Relaxed structures from a DFT study of the recoil ejection of O from the surface of initially bare Al(100), then modified (added O: 0.8 per nm²)

They can include metastable forms, forms that only their symmetry keeps from distorting, and reference structures, such as a clean host or a free molecule. Many lattices were held, and may come from another functional. Learned potentials proposed many of the starting structures, and made any amorphous part.

A slab (80 Al and 1 O atoms), relaxed in r2SCAN with the first 32 atoms held:
81
Lattice="11.281 0 0 0 11.281 0 0 0 23" pbc="T T F"
Al 1.41 1.41 2
Al 4.23 1.41 2
Al 7.051 1.41 2
Al 9.871 1.41 2
Al 1.41 4.23 2
Al 4.23 4.23 2
Al 7.051 4.23 2
Al 9.871 4.23 2
Al 1.41 7.051 2
Al 4.23 7.051 2
Al 7.051 7.051 2
Al 9.871 7.051 2
Al 1.41 9.871 2
Al 4.23 9.871 2
Al 7.051 9.871 2
Al 9.871 9.871 2
Al 0 0 3.994
Al 2.82 0 3.994
Al 5.641 0 3.994
Al 8.461 0 3.994
Al 0 2.82 3.994
Al 2.82 2.82 3.994
Al 5.641 2.82 3.994
Al 8.461 2.82 3.994
Al 0 5.641 3.994
Al 2.82 5.641 3.994
Al 5.641 5.641 3.994
Al 8.461 5.641 3.994
Al 0 8.461 3.994
Al 2.82 8.461 3.994
Al 5.641 8.461 3.994
Al 8.461 8.461 3.994
Al 1.403 1.414 6.047
Al 1.409 4.231 6.036
Al 1.404 7.047 6.047
Al 4.24 1.411 6.084
Al 7.044 1.407 6.133
Al 9.853 1.415 6.097
Al 4.249 4.23 6.066
Al 7.062 4.231 6.121
Al 9.861 4.23 6.087
Al 9.854 7.045 6.097
Al 4.241 7.05 6.083
Al 7.045 7.054 6.133
Al 1.398 9.871 6.05
Al 4.256 9.871 6.104
Al 7.061 9.871 6.12
Al 9.842 9.87 6.085
Al 2.81 2.823 8.047
Al 2.812 5.639 8.046
Al 0.008 0.003 8.096
Al 2.797 0.001 8.076
Al 0.019 2.833 8.084
Al 0.02 5.627 8.085
Al 0.009 8.458 8.096
Al 2.797 8.462 8.075
Al 5.634 2.822 8.175
Al 8.474 2.808 8.186
Al 5.635 5.638 8.176
Al 8.475 5.652 8.187
Al 5.632 8.464 8.189
Al 8.468 8.469 8.195
Al 5.631 11.277 8.189
Al 8.467 11.271 8.194
Al 9.95 4.229 10.149
Al 4.053 1.398 10.156
Al 7.07 1.406 10.228
Al 10.071 1.412 10.205
Al 10.075 7.049 10.207
Al 4.055 7.067 10.156
Al 7.071 7.054 10.229
Al 4.046 9.873 10.192
Al 7.047 9.87 10.226
Al 10.069 9.871 10.219
Al 3.861 4.232 10.284
Al 6.924 4.23 10.262
Al 1.37 2.69 10.457
Al 1.379 5.786 10.456
Al 1.436 8.497 10.503
Al 1.434 11.261 10.503
O 2.12 4.235 11.075
